Computed values

| compound | symmetry | method | real relative permittivity (n² − k²) at 633 nm | imaginary relative permittivity (2nk) at 633 nm |
|---|---|---|---|---|
| LaAg2Zn4 | I4/mmm | DFT-r2SCAN | -5.4 | 28 |
| BaCo2Si2 | I4/mmm | DFT-r2SCAN | 0.28 | 10 |
| HfTa6Mo2 | C2/m | DFT-r2SCAN | -1.6 | 17 |
| HfTi2Rh | P4/mmm | DFT-r2SCAN | -4.7 | 23 |
| Mg2Rh5ZnSi2 | P4/mbm | DFT-r2SCAN | -0.95 | 18 |
| Y2Ir2Ga | Immm | DFT-r2SCAN | -0.38 | 11 |
| Zr6Cu16Al7 | Fm-3m | DFT-r2SCAN | -4.1 | 22 |
| ScZr3In4 | P4/mmm | DFT-r2SCAN | 4.0 | 17 |
| Ta3Nb4W | P4/mmm | DFT-r2SCAN | -0.43 | 16 |
| Mg8RhPd2 | C2/m | DFT-r2SCAN | -13 | 11 |
| 1T-VSeS | P3m1 | r2SCAN+rVV10 | 4.8 | 16 |
| Y2RuPt3Al4 | P-4m2 | DFT-r2SCAN | -3.3 | 19 |
| LaNi2SnGe | P4/nmm | DFT-r2SCAN | -0.50 | 15 |
| Sr2NiSi3 | Pmm2 | DFT-r2SCAN | 2.4 | 9.7 |
| Hf2NbC2 | C2/c | DFT-r2SCAN | 3.4 | 14 |
| Zr3RhPt2Zn2Al | Amm2 | DFT-r2SCAN | 8.8 | 25 |